Simulation summary

Within r2SCAN, the Sr_Hf–H_i center in ordered Hf0.5Zr0.5O2 (Pc) (polar orthorhombic phase, alternating Hf/Zr (001) layers, charge state -3) (remark: such values missed their lab check) is found to have an O 1s XPS binding energy shift from the pristine host (initial-state approximation, one atom 3.3 Å away from the defect center) of -0.74 eV, an O 1s E_B(defective) − E_B(pristine), initial state only, single atom, 3rd highest value of 3 kinds of site at 3.4 Å from the defect centre of -0.75 eV, an initial-state O 1s core-level shift (ΔBE) from pristine bulk for one atom in the shell 3.4 Å from the defect center, ranked 2nd of the shell's 3 site classes by decreasing value of -0.54 eV, an initial-state O 1s core-level binding-energy shift relative to the perfect crystal (single atom 3.4 Å from the defect center, highest value among 3 inequivalent sites at that distance) of -0.29 eV, an O 1s XPS binding energy shift from the pristine host (initial-state approximation, one atom 3.6 Å away from the defect center) of -0.84 eV and an O 1s XPS binding energy shift from the pristine host (initial-state approximation, one atom 4.3 Å away from the defect center) of -0.65 eV.